Computed values

According to hybrid DFT (HSE06), GdCl2F in C2/c, #15 has a calculated energy gap of 6.28 eV.

At the DFT (r2SCAN) level, CaNi3Ge2 in P6/mmm, #191 shows a Drude plasma frequency of 4.92 eV, an RMS Fermi velocity of 4.39 ×10⁵ m/s, a resistivity–mean free path product (ρλ) of 10.3 ×10⁻¹⁶ Ω m², a minimum plasma energy ħω_p of 3.79 eV, a largest principal value of ω_p of 6.61 eV and a product of bulk resistivity and mean free path (ρ_0λ) along the optimal axis of 6.74 ×10⁻¹⁶ Ω m².

According to r2SCAN+U+rVV10, Cs5CrCl8 in Cmmm, #65 has an electron effective mass m_n* (density of states) of 12 mₑ, an electron effective density of states (Nc) at room temperature of 1.1e+21 per cm³, an energy of the next same-spin conduction band above the lowest conduction band of 0.08 eV, a spin splitting between the conduction band edges of 1.43 eV, an effective mass (holes) of 7.4 mₑ and a hole density-of-states effective mass of 9.1 mₑ.

At the r2SCAN+rVV10 level, K2Tl2P2S6 in C2/m shows a splitting of the top two valence bands of 0.05 eV.

According to r2SCAN + spin-orbit coupling, SnOF2 in P21 has a r2SCAN-calculated gap including spin-orbit effects of 2.04 eV.

At the DFT (r2SCAN) level, HfBe5 in P6/mmm, #191 shows a colour parameter L* of 76, a CIELAB a* of 1, a CIE 1976 b* coordinate of 4 and a CIELAB chroma C* of 4.

According to DFT (r2SCAN), CrMo2S4 in C2/c, #15 has an average QTAIM charge of Cr of 1.24 e, an average QTAIM charge of Mo of 1.21 e and an average QTAIM charge of S of -0.92 e.

At the DFT (r2SCAN) level, YCuSeS in P3m1, #156 shows a conduction-band effective mass parallel to the ab plane of 0.65 mₑ and an electron effective mass along [001] of 7.3 mₑ.

At the hybrid DFT (HSE06) level, LaTiSiO5 in C2/c shows a calculated minimum direct energy gap of 3.01 eV.

At the DFT (r2SCAN) level, VW4Mo in C2/m, #12 shows a closest V–W contact distance of 2.70 Å and a closest W–Mo contact distance of 2.72 Å.

At the hybrid DFT (HSE06) level, BaSr2MnSe4 in Cmcm, #63 shows a calculated minimum direct energy gap of 2.77 eV.

According to DFT (r2SCAN), La5Ru3In2 in I213, #199 has a Drude plasma frequency of 1.60 eV, an RMS Fermi velocity of 1.77 ×10⁵ m/s and a resistivity–mean free path product (ρλ) of 37.7 ×10⁻¹⁶ Ω m².

At the DFT (r2SCAN) level, Sc6Sn2C in Fm-3m, #225 shows a per-atom electron population of the occupied C(2p) states of 3.5 and a centroid of the occupied C 2p PDOS (E_F = 0) of -3.21 eV.

According to r2SCAN+rVV10 shifted to the HSE06 gap, C10H18N2O3 in P21 has a refractive index extrapolated to infinite wavelength of 1.58, an electronic dielectric constant of 2.50, a 589 nm refractive index of 1.59, a birefringence in the long-wavelength limit of 0.020, a birefringence at a wavelength of 589 nm of 0.020 and an Abbe number (ν_d) of 64.

According to r2SCAN+rVV10, Cr2TiSe6 in C2/m, #12 has a size of the Ti NMR quadrupolar coupling C_Q of 16.2 MHz and a highest zero-field quadrupole resonance frequency of the Ti nuclei of 3.45 MHz.

According to DFT (r2SCAN), Zr5SnP2 in I4/mcm, #140 has a 11 component of the elastic stiffness tensor in Voigt notation of 249 GPa, a 12 component of the elastic stiffness tensor in Voigt notation of 68.2 GPa, a 13 component of the elastic stiffness tensor in Voigt notation of 82.4 GPa, a 33 component of the elastic stiffness tensor in Voigt notation of 210 GPa, a 44 component of the elastic stiffness tensor in Voigt notation of 77.9 GPa and a 66 component of the elastic stiffness tensor in Voigt notation of 77.9 GPa.